Computed values

Q: What does PBEsol give for Re interface diffusion at the Mo(110) ∥ β-Si3N4(0001) CSL interface (commensurate 15:2 interface supercell, rotated 19.5°, Si3N4 strained 3.6%/1.5%) (remark: the same calculation in r2SCAN missed its lab check; an idealized interface)?
A: The ΔE for moving the solute from its most stable bulk Mo site to the segregation site (negative = downhill) is -0.45 eV.

Task: estimate the r2SCAN result for the zinc-containing Σ = 7 (321)[-111] symmetrical tilt boundary in body-centred cubic Mo (1.08 at/nm² of solute) (remark: this method missed its lab check).
Answer: strongest-binding-site segregation energy, relative to the most stable site in bulk Mo (negative if bound) -0.70 eV